First-principles data

Task: estimate the r2SCAN+rVV10 result for titanium iridium oxide (Ti₃IrO) in #63 (remark: doubtful: it includes the strain energy of another functional's geometry).
Answer: heat of formation -1.63 eV per atom

Task: estimate the AM05 result for HgAlGaSe2 in C2/m (remark: doubtful: it includes the strain energy of another functional's geometry).
Answer: heat of formation -0.45 eV per atom

Q: What does DFT-PBEsol give for RbK4CuSb2 in R-3m?
A: The heat of formation is -0.35 eV per atom.

Q: What does mBEEF give for Rb2VCl4Br2 in I4/mmm (remark: doubtful: it includes the strain energy of another functional's geometry)?
A: The heat of formation is -1.72 eV per atom.

Q: What does PET-OMat-S (machine-learned potential) give for uranium rhenium boride (UReB₄) in #65?
A: The heat of formation is -0.54 eV per atom.

Q: What does DFT-PBEsol give for the Ta-Au-Ag compound TaAuAg in #129?
A: The heat of formation is -0.10 eV per atom.

Q: What does DFT-HSE06 give for As₅BGa₂In₂ in #8?
A: The heat of formation is -0.22 eV per atom.

Q: What does DFT (LDA) give for Ag₈P₂Sb in #12 (remark: doubtful: it includes the strain energy of another functional's geometry)?
A: The heat of formation is 0.16 eV per atom.

Task: estimate the PET-OMAD-S (machine-learned potential) result for BaRu2BP in I4mm.
Answer: heat of formation -0.63 eV per atom

Q: What does LAK give for HfZr2S2Te4 in Cm (remark: doubtful: it includes the strain energy of another functional's geometry)?
A: The heat of formation is -1.19 eV per atom.

Q: What does DFT-PBEsol give for the Hf-Ti-Al-In compound Hf₆Ti₆Al₃In in #42?
A: The heat of formation is -0.19 eV per atom.

Q: What does DFT-PBEsol give for silver copper aluminum selenide (AgCuAl₂Se₄) in #38?
A: The heat of formation is -0.55 eV per atom.

Q: What does DFT-r2SCAN give for magnesium nickel carbide (Mg₂Ni₄C) in #141?
A: The heat of formation is -0.15 eV per atom.

Task: estimate the DFT-r2SCAN result for Co₄P₄Se₃Te in #7.
Answer: heat of formation -0.42 eV per atom

Task: estimate the DFT-r2SCAN result for As₄BeGeSiZn in #82.
Answer: heat of formation -0.26 eV per atom

Q: What does vdW-DF3-opt2 give for tantalum niobium vanadium nitride (Ta₂Nb₄VN₇) in #187?
A: The heat of formation is -1.36 eV per atom.

Q: What does DFT-PBEsol give for ytterbium copper antimonide (YbCuSb₂) in #129?
A: The heat of formation is -0.57 eV per atom.

Task: estimate the AM05 result for the Hf-Ti-Ir-Zn compound HfTiIr₄Zn₂ in #119 (remark: doubtful: it includes the strain energy of another functional's geometry).
Answer: heat of formation -0.61 eV per atom

Q: What does DFT-HSE06 give for the Au-Ag-Zn compound Au₆Ag₂Zn₃ in #12 (remark: doubtful: it includes the strain energy of another functional's geometry)?
A: The heat of formation is -0.16 eV per atom.

Q: What does MACE-MPA-0 (machine-learned potential) give for Ba4S3O in P-43m?
A: The heat of formation is -1.97 eV per atom.

Task: estimate the PET-OMAD-S (machine-learned potential) result for BaPSb₂ in #12.
Answer: heat of formation -0.51 eV per atom

Task: estimate the vdW-DF2 result for Ta5Ti in P-6m2 (remark: doubtful: it includes the strain energy of another functional's geometry).
Answer: heat of formation 0.22 eV per atom

Q: What does DFT-r2SCAN give for the La-Au compound La₅Au in #123?
A: The heat of formation is -0.28 eV per atom.

Task: estimate the DFT-PBEsol result for the Ca-Pd-Au compound Ca₄Pd₂Au in #166.
Answer: heat of formation -0.59 eV per atom